Simulation summary

transition-state theory on HSE06-D3(BJ)//r2SCAN+rVV10 gives the reaction O-H* + InMe3 → O-InMe2* + CH4 (InMe3 = trimethylindium) at a full inhibitor layer of aniline (bound by aniline + OH* → C6H6N* + H2O; 4.2 per nm²) on amorphous HfO2 with 6.7 OH per nm² (1.19 nm² cell, gas at 10 Pa) (remark: not checked against measurements; one patch of a glass that a learned potential made; with estimated vibrations) an Arrhenius activation energy for reaction from the adsorbed state (250 °C) of 1.50 eV, a log10(k/s⁻¹) from the adsorbed state at 250 °C of -5.2, a log10 of the reverse rate constant in s⁻¹ at 250 °C of -6.9 and a log10 of the reaction probability per surface collision at 250 °C of -16.1. transition-state theory on rev-vdW-DF2//r2SCAN+rVV10 predicts that the reaction Mo(cht)(CO)3 → Mo(cht)(CO)2* + CO* (and then CO leaves to the gas; Mo(cht)(CO)3 = tricarbonyl(cycloheptatriene)molybdenum) at a full inhibitor layer of pyridine (bound by pyridine → C5H4N* + ½ H2; 4.5 per nm²), less one molecule per cell, on bare TiN(100) surface (surface cell area 1.78 nm², p = 10 Pa) (remark: not checked against measurements; a spectator ligand has slipped on or left its metal; an unconfirmed saddle; its electronic state is in doubt; with estimated vibrations) has an Arrhenius activation energy for reaction from the adsorbed state (250 °C) of 1.90 eV and a log10(k/s⁻¹) from the adsorbed state at 250 °C of -7.5. optB88-vdW//r2SCAN+rVV10 gives the reaction O-H* + HfCl4 → O-HfCl3* + HCl at a full inhibitor layer of phenylphosphonic acid (bound by PhPO3H2 + OH* → PC6H6O3* + H2O; 3.4 per nm²) on amorphous SiO2 film surface with an areal OH density of 4.1/nm² (1.45 nm² supercell) (remark: not checked against measurements; a surface atom is drawn up, over an unknown barrier; one patch of a glass that a learned potential made; the slab has a lower form) a reaction energy from the separated reactants to the separated products of -0.46 eV. transition-state theory on r2SCAN+rVV10 gives HfI4 adsorbed on a full inhibitor layer of aniline (bound by aniline → C6H6N* + ½ H2; 2.7 per nm²) on bare tungsten(110) (surface cell area 1.48 nm², p = 10 Pa) (remark: not checked against measurements; with estimated vibrations) a log10 of the equilibrium fractional coverage by the intact molecule at 250 °C, ignoring reactions of -5.4. rev-vdW-DF2//r2SCAN+rVV10 gives bis(ethylcyclopentadienyl)ruthenium adsorbed on a full inhibitor layer of (dimethylamino)trimethylsilane (bound by SiMe3(NMe2) → SiC5H14N* + ½ H2; 2.2 per nm²), less one molecule per cell, on bare Ru(10-10) (0.92 nm² cell) (remark: not checked against measurements; crowded by its periodic images; its electronic state is in doubt; r2SCAN+rVV10's magnetism here may be an artefact) an adsorption energy for molecular (undissociated) adsorption, negative if favourable of -1.15 eV.